DFT (r2SCAN) run on cubic rhodium aluminide in Pm-3m, No. 221, Sn in solid solution, rich limits set by the pure elements or spontaneous vacancies, ignoring other compounds (remark: this method missed its lab check; may not be converged with the cell's size; this route is in doubt) finished: Rh-rich equilibrium activation enthalpy of diffusion via V_Rh, with its most stable site as the zero of energy = 9.59 eV, equilibrium activation energy Q for diffusion via Rh vacancies in the Al-rich limit, measured from its lowest-energy site = 4.24 eV